Task: estimate the r²SCAN+U+rVV10 result for PbMnI4 [P2/m].
Answer: formation energy -0.8 eV atom⁻¹

Q: What does DFT (r2SCAN) give for Li6BeSiN4 [I-4]?
A: The formation energy is -0.9 eV atom⁻¹.

Task: estimate the DFT (r2SCAN) result for HfV2S4 [Pmna].
Answer: formation energy -1.5 eV atom⁻¹

Task: estimate the r²SCAN+rVV10 result for (CO2)(Br2) [P21/c].
Answer: formation energy -0.8 eV atom⁻¹

Q: What does DFT (r2SCAN) give for Os4Be2Si3 [I4/mmm]?
A: The formation energy is -0.3 eV atom⁻¹.

Q: What does DFT (r2SCAN) give for NaNH2 [P4222]?
A: The formation energy is -0.4 eV atom⁻¹.
As measured, NaNH2 (Fddd) has a formation enthalpy of -123.8 kJ/mol (298.15 K).

Q: What does DFT (r2SCAN) give for LiNbO3 [C2/m]?
A: The formation energy is -2.7 eV atom⁻¹.
Experiment gives LiNbO3 (hexagonal, R3c) a formation enthalpy of -1365.2 kJ/mol (298 K).

Task: estimate the r²SCAN+rVV10 result for K2Mg2(CO3)3 [R32].
Answer: formation energy -2.1 eV atom⁻¹

Task: estimate the DFT (r2SCAN) result for Tc3Al [P4/mmm].
Answer: formation energy -0.2 eV atom⁻¹

Q: What does r²SCAN+U+rVV10 give for K2NiVF6 [P4/mmm]?
A: The formation energy is -2.9 eV atom⁻¹.

Q: What does r²SCAN+U give for CaSmCrO4 [Cmc21]?
A: The formation energy is -3.2 eV atom⁻¹.

Q: What does DFT (r2SCAN) give for Li2CrH4 [I4/mmm]?
A: The formation energy is -0.1 eV atom⁻¹.

Task: estimate the DFT-PBEsol result for FeV2S4 [C2/m].
Answer: formation energy -1.0 eV atom⁻¹

Task: estimate the DFT (r2SCAN) result for Li3UO4 [I4/mmm].
Answer: formation energy -2.8 eV atom⁻¹

Task: estimate the r²SCAN+U+rVV10 result for CaFe2O4 [P21/m].
Answer: formation energy -2.1 eV atom⁻¹
When CaFe2O4 (Pnma) is measured, the formation enthalpy is -363.47 kcal/mol (single crystal, 298 K).

Q: What does r²SCAN+rVV10 give for Zn2SnS4 [Imma]?
A: The formation energy is -0.7 eV atom⁻¹.